{"compound": "Pb4(CO3)Cl6·H2O", "space_group": "P21/m", "system": "neutral carbon vacancy, C-rich", "method": "r2SCAN+rVV10", "E_f (unrelaxed) [eV]": 10.25, "total magnetic moment change ΔM [Bohr magnetons]": 2}
{"compound": "antiperovskite Sc3InC", "system": "neutral scandium vacancy, Sc-rich", "method": "r²SCAN", "E_f (unrelaxed) [eV]": 5.03, "total magnetic moment change ΔM [Bohr magnetons]": 0.0}
{"compound": "Mn3Fe8Si5", "space_group": "Pm-3m", "system": "neutral iron vacancy, Fe-rich", "method": "r²SCAN", "E_f (unrelaxed) [eV]": 1.24, "total magnetic moment change ΔM [Bohr magnetons]": 0.0}
{"compound": "Zr3Mn2Ga6", "space_group": "Pmmn", "system": "neutral Zr vacancy, site 2a at 0.25 0.25 0.23, Zr-rich", "method": "r²SCAN", "E_f (unrelaxed) [eV]": 3.09, "total magnetic moment change ΔM [Bohr magnetons]": 0.0}
{"compound": "Sn5Te7", "space_group": "P-3m1", "system": "neutral tin vacancy, site 1a at 0 0 0, Sn-rich", "method": "r2SCAN+rVV10", "E_f (unrelaxed) [eV]": 1.08}
{"compound": "SrRu2Ge2", "space_group": "I4/mmm", "system": "neutral strontium vacancy, Sr-rich", "method": "r²SCAN", "E_f (unrelaxed) [eV]": 3.98, "total magnetic moment change ΔM [Bohr magnetons]": 0.0}
{"compound": "SrPdGa3", "space_group": "Cmcm", "system": "neutral strontium vacancy, Sr-rich", "method": "r²SCAN", "E_f (unrelaxed) [eV]": 3.75, "total magnetic moment change ΔM [Bohr magnetons]": 0.0}
{"compound": "Sr4AlTaO8", "space_group": "Cmmm", "system": "neutral aluminum vacancy, Al-rich", "method": "r²SCAN", "E_f (unrelaxed) [eV]": 13.94, "total magnetic moment change ΔM [Bohr magnetons]": 3}
{"compound": "Ca2FeAlPO3", "space_group": "P4/nmm", "system": "neutral iron vacancy, Fe-rich", "method": "r²SCAN", "E_f (unrelaxed) [eV]": 1.24, "total magnetic moment change ΔM [Bohr magnetons]": 2.9}
{"compound": "Ba3SrN2F2", "space_group": "Cm", "system": "neutral nitrogen vacancy, site 2a at 0.61 0 0.87, N-rich", "method": "r²SCAN", "E_f (unrelaxed) [eV]": 2.99}
{"compound": "Ca2ZnAsP", "space_group": "Cmc21", "system": "neutral phosphorus vacancy, P-rich", "method": "r²SCAN", "E_f (unrelaxed) [eV]": 3.66}
{"compound": "silver subfluoride (Ag2F)", "space_group": "P-3m1", "system": "neutral fluorine vacancy, F-rich", "method": "r²SCAN", "E_f (unrelaxed) [eV]": 3.31, "total magnetic moment change ΔM [Bohr magnetons]": 0.0}
{"compound": "1T-HfSe2", "system": "neutral hafnium vacancy, Hf-rich", "method": "r2SCAN+rVV10", "E_f (unrelaxed) [eV]": 8.10}
{"compound": "LaCo5P3", "space_group": "Cmcm", "system": "neutral P vacancy, site 8f at 0 0.38 0.54, P-rich", "method": "r²SCAN", "E_f (unrelaxed) [eV]": 4.37, "total magnetic moment change ΔM [Bohr magnetons]": 0.8}
{"compound": "Ag2PdO2", "space_group": "Immm", "system": "neutral oxygen vacancy, O-rich", "method": "r²SCAN", "E_f (unrelaxed) [eV]": 1.95, "total magnetic moment change ΔM [Bohr magnetons]": 0.0}
{"compound": "V2O5", "space_group": "C2/m", "system": "neutral O vacancy, site 4i at 0.15 0 0.48, O-rich", "method": "r2SCAN+rVV10", "E_f (unrelaxed) [eV]": 3.75, "total magnetic moment change ΔM [Bohr magnetons]": 1.9}